Calculations on a 2D sheet of TlBr (thallous bromide) with DFT (LDA) yield an ionization energy of 5.43 eV.

Calculations on CaMgF4 [P4/mmm, no. 123] with DFT-PBE yield a lattice constant a of 3.704 Å, a c of 5.317 Å, a theoretical density of 3.196 g/cc and an average nearest-neighbor distance of 2.245 Å.

Calculations on GePb3C3Sn [Pm, no. 6] (biaxially strained by +2% in the (100) plane, cell otherwise fixed) with RPBE yield a density of states within about 0.2 eV of the Fermi energy of 0.183 states/eV per atom.

With Stillinger-Weber (force field), we obtain for a 2D sheet of ordered MoS0.5Se1.5 (uniaxial strain of +0.8% parallel to the shortest primitive vector) a strain energy per atom of 0.601 meV atom⁻¹ and a 2D uniaxial stress σ (positive in tension) of 0.780 N/m.

Calculations on cubic CaZrO3 [Pm-3m] with DFT-r2SCAN yield an effective mass of electrons of 0.53 mₑ.

With DFT (LDA), we obtain for Sb4GaVO10 [Cm, no. 8] (biaxially strained by -2.4% in the (001) plane, cell otherwise fixed) (remark: doubtful) an effective mass of electrons of 3.29 mₑ.

Calculations on K2PdC2 [P-3m1, no. 164] (biaxial ε∥ = -0.75%, (10-10) plane) with DFT-PBEsol yield a volume of 23.3 Å³ per atom.

Calculations on Au2Sb [P4/nmm, no. 129] with DFT-PBEsol yield a volume of 20.2 Å³ per atom.

Calculations on Fe2V2O7 [Fdd2, no. 43] with DFT-r2SCAN yield a total magnetic moment per atom of 0.73 μ_B/atom.

With DFT-PBE, we obtain for NdLa [R-3m, no. 166] a total magnetic moment per atom of 2.07 μ_B/atom.

With MS2, we obtain for Si2Bi2O [I4/mmm, no. 139] (at a pressure of 2 GPa) a density of states within about 0.2 eV of the Fermi energy of 0.357 states/eV per atom.

Calculations on C11b tungsten silicide with PET-OMat-S (machine-learned potential) yield a K0 of 216 GPa. When WSi2 (I4/mmm) is measured, the bulk modulus is 222 GPa.

With GFN1-xTB (tight binding), we obtain for InGaN2 [P3m1] (+1.5% biaxial strain in the (0001) plane, other dimensions held) (remark: without LO-TO splitting) a highest optical phonon frequency at Γ of 449 cm⁻¹.

Calculations on MgCr4S6 [R-3, no. 148] with DFT-PBEsol yield a total magnetic moment per atom of 0.01 μ_B/atom.

Calculations on InAlC [F-43m] with r2SCAN+SOC yield a total density of states (TDOS) at EF of 0.269 states/eV per atom.

Calculations on GeBiSbSe4 [I-4m2, no. 119] (at a pressure of 4 GPa) with DFT (LDA) yield a volume of 24.8 Å³ per atom.